Simulation summary

amorphous boron silicon oxynitride (B0.5Si0.5O1.105N0.43); r²SCAN+rVV10 (remark: a learned potential made the glass); gravimetric density 2.200 g cm⁻³; Young's modulus (Y) 70.3 GPa; mean number of nearest neighbours around a cation 3.46; average bond distance 1.551 angstrom; formation energy -2.17 eV per atom
amorphous Ge29As22Sb19Te30; r²SCAN+rVV10 (remark: a learned potential made the glass); gravimetric density 5.538 g cm⁻³; Young's modulus (Y) 31.1 GPa; ⟨CN⟩ 3.07; average bond distance 2.657 angstrom; formation energy 0.0804 eV per atom
amorphous Sb26Ge18Se47Te9; r²SCAN with HSE06's shift (remark: a learned potential made the glass; this method failed a lab check: Tauc gap, between like materials); calculated Eg (Tauc) 1.03 eV
amorphous Ta38Ti30Bi20Zr12 oxide; r²SCAN+rVV10 (remark: a learned potential made the glass); gravimetric density 6.781 g cm⁻³; Young's modulus (Y) 101 GPa; mean number of nearest neighbours around a cation 5.88; average bond distance 2.063 angstrom; formation energy -2.94 eV per atom
amorphous Ti74Nb20Si6 oxide; r²SCAN+rVV10 (remark: a learned potential made the glass); gravimetric density 4.001 g cm⁻³; Young's modulus (Y) 108 GPa; mean number of nearest neighbours around a cation 5.53; average bond distance 1.935 angstrom; formation energy -3.16 eV per atom
a-C-Si-B-N (24 at.% Si, 20 at.% B and 18 at.% N, balance C, 3.048 g/cm3); r²SCAN+rVV10 (remark: a learned potential made the glass); Young's modulus (Y) 348 GPa; ⟨CN⟩ 3.75; average bond distance 1.697 angstrom; formation energy -0.0786 eV per atom; hydrostatic pressure 7.8 GPa
a-Ta0.5La0.44Hf0.06O2.03; r²SCAN (remark: a learned potential made the glass); static dielectric constant 20.9
a-Ga0.26Zn0.26Al0.24Sn0.24O1.49; r²SCAN+rVV10 (remark: a learned potential made the glass); gravimetric density 5.336 g cm⁻³; Young's modulus (Y) 126 GPa; mean number of nearest neighbours around a cation 4.86; average bond distance 1.949 angstrom; formation energy -2.14 eV per atom
amorphous Co0.77Ta0.12B0.11 alloy; r²SCAN (remark: a learned potential made the glass); gravimetric density 10.25 g cm⁻³; ⟨CN⟩ 12.2; average bond distance 2.499 angstrom; formation energy 0.0319 eV per atom
a-Ti0.43Ge0.3Bi0.27O1.86; r²SCAN+rVV10 (remark: a learned potential made the glass); gravimetric density 5.425 g cm⁻³; Young's modulus (Y) 73.5 GPa; mean number of nearest neighbours around a cation 5.18; average bond distance 2.009 angstrom; formation energy -2.35 eV per atom
amorphous Hf60Ta31Al9 oxide; r²SCAN with HSE06's shift (remark: a learned potential made the glass); calculated Eg (Tauc) 4.90 eV; refractive index at a wavelength of 633 nm 2.074
amorphous Ca0.7Zr0.22La0.08 alloy; r²SCAN (remark: a learned potential made the glass); gravimetric density 2.563 g cm⁻³; ⟨CN⟩ 12.2; average bond distance 3.768 angstrom; formation energy 0.168 eV per atom
amorphous Ge50Si11Sb9S30; r²SCAN with HSE06's shift (remark: a learned potential made the glass; this method failed a lab check: Tauc gap, between like materials); calculated Eg (Tauc) 0.748 eV
a-C0.88B0.12 (3.311 g/cm3); r²SCAN+rVV10 (remark: a learned potential made the glass); Young's modulus (Y) 821 GPa; ⟨CN⟩ 3.98; average bond distance 1.543 angstrom; formation energy 0.567 eV per atom; hydrostatic pressure 23 GPa
a-Se0.79Ge0.16As0.05; r²SCAN (remark: a learned potential made the glass); static dielectric constant 8.26
amorphous silicon magnesium oxynitride (Si0.78Mg0.22O1.407N0.248); r²SCAN+rVV10 (remark: a learned potential made the glass); gravimetric density 2.640 g cm⁻³; Young's modulus (Y) 101 GPa; mean number of nearest neighbours around a cation 4.16; average bond distance 1.748 angstrom; formation energy -2.63 eV per atom
a-Al0.5La0.36Si0.14O1.57; HSE06 (remark: a learned potential made the glass); calculated bandgap with tail states 5.52 eV
amorphous Si89Al11 oxynitride with 80% N; r²SCAN (remark: a learned potential made the glass); static dielectric constant 7.59
a-Ti0.87Pb0.13O1.87; r²SCAN (remark: a learned potential made the glass); static dielectric constant 28.9
amorphous Si17Te83; r²SCAN with HSE06's shift (remark: a learned potential made the glass; this method failed a lab check: Tauc gap, between like materials); calculated Eg (Tauc) 0.721 eV
a-Se0.6Sb0.35As0.05; r²SCAN (remark: a learned potential made the glass); static dielectric constant 22.9
amorphous silicon aluminum oxynitride (Si0.67Al0.33O0.734N0.734); r²SCAN (remark: a learned potential made the glass); static dielectric constant 7.93
a-Ge-Se (50 at.% Se, balance Ge); r²SCAN with HSE06's shift (remark: a learned potential made the glass); refractive index at a wavelength of 1550 nm 3.553
amorphous B50Si50 oxynitride with 5% N; r²SCAN+rVV10 (remark: a learned potential made the glass); gravimetric density 1.996 g cm⁻³; Young's modulus (Y) 40.6 GPa; mean number of nearest neighbours around a cation 3.48; average bond distance 1.518 angstrom; formation energy -2.65 eV per atom
amorphous lanthanum hafnium oxynitride (La0.91Hf0.09O1.324N0.147); r²SCAN (remark: a learned potential made the glass); static dielectric constant 25.6
amorphous silicon calcium aluminum oxynitride (Si0.51Ca0.3Al0.19O0.803N0.535); r²SCAN (remark: a learned potential made the glass); static dielectric constant 9.80
a-La0.92Zr0.08O1.54; r²SCAN with HSE06's shift (remark: a learned potential made the glass); calculated Eg (Tauc) 5.06 eV; refractive index at a wavelength of 633 nm 2.089
a-Zn0.5Ge0.22W0.17Al0.11O1.61; r²SCAN with HSE06's shift (remark: a learned potential made the glass); calculated Eg (Tauc) 4.07 eV; refractive index at a wavelength of 633 nm 1.902
melt-quenched amorphous Si–B–O–N (20.4 at.% Si, 16.7 at.% B, 56.5 at.% O and 6.3 at.% N); r²SCAN+rVV10 (remark: a learned potential made the glass); gravimetric density 2.097 g cm⁻³; Young's modulus (Y) 50.5 GPa; mean number of nearest neighbours around a cation 3.51; average bond distance 1.537 angstrom; formation energy -2.56 eV per atom
a-H0.5C0.33Si0.11O0.06 (2.115 g/cm3); r²SCAN (remark: a learned potential made the glass); static dielectric constant 5.41
a-Nb0.94Ti0.06O2.47; r²SCAN with HSE06's shift (remark: a learned potential made the glass); calculated Eg (Tauc) 4.13 eV
amorphous hafnium scandium oxynitride (Hf0.7Sc0.3O0.74N0.74); r²SCAN with HSE06's shift (remark: a learned potential made the glass); calculated Eg (Tauc) 3.27 eV; refractive index at a wavelength of 633 nm 2.462